Computed values

We ran HSE on RbZn4AsP2 (P4/mmm) and found that its net magnetic moment μ is 0.00 μB per atom.
When Ti2TcB2 (Cmmm) is calculated with r²SCAN, the net magnetic moment μ is 0.00 μB per atom.
When RbAgO (I4/mmm) is calculated with r2SCAN+rVV10, the net magnetic moment μ is 0.00 μB per atom.
When InSn2Cl5 (P21/c) is calculated with r2SCAN+rVV10, the net magnetic moment μ is 0.00 μB per atom.
When Na2ZnGeS4 (C2) is calculated with GGA-PBEsol, the net magnetic moment μ is 0.00 μB per atom.
We ran LDA on La4Yb (R-3m) and found that its net magnetic moment μ is 0.00 μB per atom.
We ran HSE on LiAl(CN2)2 (C2/m) and found that its net magnetic moment μ is 0.00 μB per atom.
When InSeCl (P3m1) is calculated with r2SCAN+rVV10, the net magnetic moment μ is 0.00 μB per atom.
When zinc-blende ZnSe (F-43m) is calculated with r²SCAN, the net magnetic moment μ is 0.00 μB per atom.
When KAl2As2 (R-3m) is calculated with r2SCAN+rVV10, the net magnetic moment μ is 0.00 μB per atom.
We ran r2SCAN+rVV10 on K2NaScO3 (Cmme) and found that its net magnetic moment μ is 0.00 μB per atom.
We ran GGA-PBE on Ta2CoSi2 (Immm) and found that its net magnetic moment μ is 0.00 μB per atom.
We ran r²SCAN on LiBa2GaO4 (Cmc21) and found that its net magnetic moment μ is 0.00 μB per atom.
When La2YS4 (I-42d) is calculated with r²SCAN, the net magnetic moment μ is 0.00 μB per atom.
When ZrGeTe3Se (C2/m) is calculated with r2SCAN+rVV10, the net magnetic moment μ is 0.00 μB per atom.
We ran r²SCAN on Li15Ca5LaF28 (P4mm) and found that its net magnetic moment μ is 0.00 μB per atom.
We ran r²SCAN on CaPdCd2 (Cmcm) and found that its net magnetic moment μ is 0.00 μB per atom.
We ran HSE on Ba3SnO (P63/m) and found that its net magnetic moment μ is 0.00 μB per atom.
We ran GGA-PBEsol on Cs2Li5P2 (P-3m1) and found that its net magnetic moment μ is 0.00 μB per atom.
When Rb2GeCl2F4 (I4/mmm) is calculated with HSE, the net magnetic moment μ is 0.00 μB per atom.
We ran HSE06+D3 on zabuyelite (Li2CO3) (C2/c) and found that its net magnetic moment μ is 0.00 μB per atom.
We ran r²SCAN on Nd2InGe2 (P4/mbm) (remark: 4f moments left out) and found that its net magnetic moment μ is 0.00 μB per atom.
When Ba2Pb (Pnma) is calculated with r²SCAN, the net magnetic moment μ is 0.00 μB per atom.
When KMoO3 (Pm-3m) is calculated with r²SCAN (remark: the magnetic order is undecided), the net magnetic moment μ is 0.03 μB per atom.
When Pt2Bi3Te (P3m1) is calculated with r²SCAN, the net magnetic moment μ is 0.00 μB per atom.
We ran r²SCAN on LiGaSi2O6 clinopyroxene (C2/c) and found that its net magnetic moment μ is 0.00 μB per atom.
We ran r²SCAN on ScPdGa (Pnma) and found that its net magnetic moment μ is 0.00 μB per atom.
When scheelite-type AgTcO4 is calculated with r²SCAN, the net magnetic moment μ is 0.00 μB per atom.
When LiCoTiO4 (Imma) is calculated with r2SCAN+rVV10, the net magnetic moment μ is 0.00 μB per atom.
We ran r²SCAN on ThCoSn (P-62m) and found that its net magnetic moment μ is 0.00 μB per atom.
When NaLu(SeO4)2 (C2/m) is calculated with HSE, the net magnetic moment μ is 0.00 μB per atom.
We ran r²SCAN on BaGaSn (P3m1) and found that its net magnetic moment μ is 0.00 μB per atom.